Computed values

wolframite-type MgWO4 in P2/c
functional: r2SCAN+rVV10
depth of the self-trapped hole's level: 1.93 eV
hole self-trapping energy: 0.69 eV
depth of the level of a hole self-trapped on O: 1.93 eV

monoclinic RbPbAsO4 in No. 11
functional: r2SCAN
depth of the self-trapped hole's level: 1.70 eV
hole self-trapping energy: 0.686 eV

α-thorium silicate
functional: r2SCAN
depth of the self-trapped hole's level: 1.63 eV
hole self-trapping energy: 0.42 eV
depth of the level of a hole self-trapped on O: 1.63 eV

beta-magnesium molybdate in No. 12
functional: r2SCAN
depth of the self-trapped hole's level: 2.33 eV
hole self-trapping energy: 0.752 eV

In2SnO5 in Cmcm
functional: r2SCAN
depth of the self-trapped hole's level: 1.60 eV
hole self-trapping energy: 0.49 eV

tetragonal arsenic pentoxide
functional: r2SCAN
depth of the self-trapped hole's level: 2.04 eV
hole self-trapping energy: 0.798 eV

triclinic BiZn2VO6 in No. 2
functional: r2SCAN
depth of the self-trapped hole's level: 1.29 eV
hole self-trapping energy: 0.449 eV

monoclinic LiScBr4 in No. 10
functional: r2SCAN+rVV10
depth of the self-trapped hole's level: 1.77 eV
hole self-trapping energy: 0.60 eV

Sr5Mo2N7 in P-1
functional: r2SCAN+rVV10
depth of the self-trapped hole's level: 0.76 eV
hole self-trapping energy: 0.334 eV

pyrochlore Ce2Nd2O7
functional: r2SCAN
depth of the self-trapped hole's level: 1.06 eV
hole self-trapping energy: 0.26 eV

TlPSe2S in Immm
functional: r2SCAN
depth of the self-trapped hole's level: 0.73 eV
hole self-trapping energy: 0.13 eV

rhombohedral Ba3W2O9 in No. 167
functional: r2SCAN
depth of the self-trapped hole's level: 2.22 eV
hole self-trapping energy: 0.82 eV
depth of the level of a hole self-trapped on O: 2.22 eV